* cubic Ni2BeSi (space group Fm-3m, no. 225): DFT (r2SCAN) r2SCAN resistivity of a square wire of width 8 nm at 300 K 17.5 μΩ·cm
* orthorhombic ScGaAl3 (space group Cmmm, no. 65): DFT (r2SCAN) r2SCAN resistivity of a square wire of width 8 nm at 300 K 23.4 μΩ·cm
* Co2P (space group Fm-3m): DFT (r2SCAN) r2SCAN resistivity of a square wire of width 8 nm at 300 K 14.1 μΩ·cm
* tetragonal HfGeS (space group P4/nmm, no. 129): DFT (r2SCAN) r2SCAN resistivity of a square wire of width 8 nm at 300 K 54.6 μΩ·cm
* purple plague (AuAl2): DFT (r2SCAN) r2SCAN resistivity of a square wire of width 8 nm at 300 K 16.3 μΩ·cm, charge-carrier thermal conductivity κe (300 K) 122 W/m·K
* cubic NbTc2Ge (space group Fm-3m, no. 225): DFT (r2SCAN) r2SCAN resistivity of a square wire of width 8 nm at 300 K 23.5 μΩ·cm
* Sc3Ir3SnP2 (space group P-62m): DFT (r2SCAN) r2SCAN resistivity of a square wire of width 8 nm at 300 K 17.1 μΩ·cm
* cubic MgPd6Pb (space group Fm-3m, no. 225): DFT (r2SCAN) r2SCAN resistivity of a square wire of width 8 nm at 300 K 34.9 μΩ·cm
* ThBeSi (space group P-6m2): DFT (r2SCAN) r2SCAN resistivity of a square wire of width 8 nm at 300 K 45.8 μΩ·cm
* cuprostibite (dicopper antimonide): DFT (r2SCAN) r2SCAN resistivity of a square wire of width 8 nm at 300 K 21.6 μΩ·cm
* tetragonal Sr2Au (space group I4/mmm, no. 139): DFT (r2SCAN) r2SCAN resistivity of a square wire of width 8 nm at 300 K 26.1 μΩ·cm
* rhombohedral Li2Be3Si (space group R-3m, no. 166): DFT (r2SCAN) r2SCAN resistivity of a square wire of width 8 nm at 300 K 25.2 μΩ·cm
* SrZn2Al2 (space group I4/mmm): DFT (r2SCAN) r2SCAN resistivity of a square wire of width 8 nm at 300 K 23.6 μΩ·cm
* tetragonal Lu3ScSb2 (space group P-4m2, no. 115): DFT (r2SCAN) r2SCAN resistivity of a square wire of width 8 nm at 300 K 43.6 μΩ·cm
* WN (space group Pm-3m): DFT (r2SCAN) r2SCAN resistivity of a square wire of width 8 nm at 300 K 35.1 μΩ·cm
* orthorhombic Ca2Pd2Ag (space group Immm, no. 71): DFT (r2SCAN) r2SCAN resistivity of a square wire of width 8 nm at 300 K 22.3 μΩ·cm
* antifluorite Rh2As: DFT (r2SCAN) r2SCAN resistivity of a square wire of width 8 nm at 300 K 17.9 μΩ·cm
* tetragonal YBe2Al2 (space group I4/mmm, no. 139): DFT (r2SCAN) r2SCAN resistivity of a square wire of width 8 nm at 300 K 27.4 μΩ·cm
* hexagonal Hf3CdB4 (space group P-6m2, no. 187): DFT (r2SCAN) r2SCAN resistivity of a square wire of width 8 nm at 300 K 19.2 μΩ·cm
* orthorhombic YbSnGe (space group Cmcm, no. 63): DFT (r2SCAN) r2SCAN resistivity of a square wire of width 8 nm at 300 K 26.4 μΩ·cm
* Ti6In2H (space group P-3m1): DFT (r2SCAN) r2SCAN resistivity of a square wire of width 8 nm at 300 K 138.8 μΩ·cm